Simulation summary

clean wz-ZnO(10-10) surface, surface Zn atom (bonded to 3 O, and to C of the adsorbate; 0.3 Å above the adsorbate-free surface's top heavy atom) beside the adsorbed product of the step GaMe3 → GaMe2* + Me*, 0.75 nm⁻² coverage / PBEsol ΔSCF on r2SCAN+rVV10 geometries (remark: its lab check passed, but had no case like this; the product may have lower forms) / XPS chemical shift of Zn 2p3/2 from the substrate component: -0.19 eV
clean Pd(111), Zn atom (in C2H5Zn; bonded to C, and to 3 Pd of the surface) of the adsorbed product of the step ZnEt2 → ZnEt* + Et*, 0.95 nm⁻² coverage / r2SCAN ΔSCF on r2SCAN+rVV10 geometries (remark: not checked against measurements; the product may have lower forms) / work-function-corrected Zn 2p3/2 core-level shift relative to Zn bonded to 2 C in gaseous ZnEt2 (adsorbate-free surface Φ added): -2.42 eV / initial-state part of the Zn 2p3/2 shift (relative to Zn bonded to 2 C in gaseous ZnEt2, after adding the adsorbate-free surface's work function): 0.58 eV / final-state (screening) part of the Zn 2p3/2 shift (relative to Zn bonded to 2 C in gaseous ZnEt2, after adding the adsorbate-free surface's work function): -3.00 eV